Calculated properties

CaAuLi (Cm) by HISS => average volume per atom 22.7 A^3/atom
Hf2SnAs3 (P-4m2) by SCAN => ΔEf -0.63 eV per atom
CuNa2CsO2 (I4/mmm, tetragonal) by DFT-PBEsol => conduction-band effective mass 0.53 m0
Zn2CdMgO4 (I-42m, tetragonal) by LDA (VWN) => calculated minimum direct energy gap 0.817 eV
AgInTe2 (P-4m2) by DFT-r2SCAN => calculated density 5.831 g/cm3, average distance from each atom to its closest neighbor 2.794 Å, lattice parameter along the a axis 4.550 Å, cell parameter along the c axis 6.574 Å, minimum distance from Ag to any other atom 2.781 Å [observed: AgInTe2 (chalcopyrite, I-42d): density = 6.12 g/cm³ (X-ray)]
PbFe2S4 (I4/m) by DFT-HSE06 => ΔEf -0.54 eV per atom
CuAcTeO6 (P312, trigonal) by r²SCAN+rVV10 => average volume per atom 13.8 A^3/atom
Zr3SiC (Pm-3m, cubic) by MACE-MPA-0 (machine-learned potential) (remark: without LO-TO splitting) => maximum zone-center phonon frequency (no LO-TO splitting) 346 1/cm